Calculated properties

Formula & Space group & Case & Theory & Calculated energy gap [eV] & experimental value \\
\hline
Cu2ZnPbS4 (copper zinc lead sulfide) & I-42m, tetragonal & - & mBEEF & 0.00 & - \\
Mg2Ta2O7 (magnesium tantalum oxide) & C2/m, monoclinic & -1.5% uniaxial strain along [100] & rev-vdW-DF2 & 3.87 & - \\
intermetallic MgNi2Ga & Pm-3m, cubic & - & HSE06 & 0.00 & - \\
RbCuWO4 (rubidium copper tungsten oxide) & I-4, tetragonal & +3% biaxial strain in the (001) plane, other dimensions held & HSE06 & 3.04 & - \\
intermetallic Hf7Ni6 & R-3m, rhombohedral & - & HSE06 & 0.00 & - \\
KGdTe2 (potassium gadolinium telluride) & R-3m, rhombohedral & - & HSE06 & 1.66 & - \\
intermetallic Ta5VCr2 & I4/mmm, tetragonal & - & r2SCAN+rVV10+SOC & 0.00 & - \\
Cs4BiSbO5 & Cm & - & DD-RSH-CAM & 5.06 & - \\
Hf3InN2 (hafnium indium nitride) & P63/mmc, hexagonal & at 16 GPa & LDA & 0.00 & - \\
cadmium dolomite (CdMgC2O6) & - & - & B3PW91 & 5.90 & - \\
Se & C2/c, monoclinic & at 4 GPa & HSEsol & 0.96 & Se (P3121) at ambient pressure: band gap 1.74 eV \\
LiIrSn2O6 (lithium iridium tin oxide) & R3, rhombohedral & on the lattice of LiIrPb2O6 & HISS & 2.32 & - \\